Computed values

With HSE06, with the vacuum from r²SCAN+rVV10, we obtain for a (100) slab of HfO(TeO3) [No. 14] a HSE06 depth of the valence band maximum below the vacuum level of 6.36 eV and an electron affinity χ calculated with HSE06 of 1.44 eV.
With HSE06, with the vacuum from r²SCAN+rVV10, we obtain for the (102) surface of defect chalcopyrite HgGa2Te4 [I-4] a HSE06 depth of the valence band maximum below the vacuum level of 5.71 eV and an electron affinity χ calculated with HSE06 of 4.18 eV.
With HSE06, with the vacuum from r²SCAN+rVV10, we obtain for the (100) surface of Sc5Sn4O8F7 [C2/m] a HSE06 depth of the valence band maximum below the vacuum level of 5.23 eV and an electron affinity χ calculated with HSE06 of 2.58 eV.
With HSE06, with the vacuum from r²SCAN, we obtain for the (01-12) surface of Sc2O3 [R-3c] a HSE06 depth of the valence band maximum below the vacuum level of 6.65 eV and an electron affinity χ calculated with HSE06 of 0.62 eV.
Calculations on a (111) slab of half-Heusler TiIrAs with HSE06, with the vacuum from r²SCAN+rVV10 yield a HSE06 depth of the valence band maximum below the vacuum level of 4.89 eV and an electron affinity χ calculated with HSE06 of 3.27 eV.
With HSE06, with the vacuum from r²SCAN+rVV10, we obtain for a (001) slab of PbInF7 [No. 4] a HSE06 depth of the valence band maximum below the vacuum level of 12.51 eV and an electron affinity χ calculated with HSE06 of 8.44 eV.
Calculations on a (0001) slab of Na2PdCl6 [No. 162] with HSE06, with the vacuum from r²SCAN+rVV10 yield a HSE06 depth of the valence band maximum below the vacuum level of 8.75 eV and a hybrid-functional (HSE06) electron affinity at the most stable facet of 5.87 eV.
With HSE06, with the vacuum from r²SCAN+rVV10, we obtain for the (01-18) surface of GaAlN2 [R3m] a HSE06 depth of the valence band maximum below the vacuum level of 6.53 eV and a hybrid-functional (HSE06) electron affinity at the most stable facet of 2.32 eV.
Calculations on the (001) surface of Be2Al3As3I4 [P-421m] with HSE06, with the vacuum from r²SCAN+rVV10 yield a HSE06 depth of the valence band maximum below the vacuum level of 5.42 eV and an electron affinity χ calculated with HSE06 of 3.09 eV.
With HSE06, with the vacuum from r²SCAN+rVV10, we obtain for the (100) surface of MoSI [F-43m] a HSE06 depth of the valence band maximum below the vacuum level of 5.44 eV and a hybrid-functional (HSE06) electron affinity at the most stable facet of 3.56 eV.
With HSE06, with the vacuum from r²SCAN+rVV10, we obtain for a (10-14) slab of PbZn2TiO6 [No. 146] a HSE06 depth of the valence band maximum below the vacuum level of 8.08 eV and an electron affinity χ calculated with HSE06 of 5.47 eV.
Calculations on a (110) slab of BN [No. 216] with HSE06, with the vacuum from r²SCAN+rVV10 yield a HSE06 depth of the valence band maximum below the vacuum level of 7.83 eV and a hybrid-functional (HSE06) electron affinity at the most stable facet of 2.00 eV. In the lab, BN (cubic, F-43m) shows an electron affinity of -0.3 eV.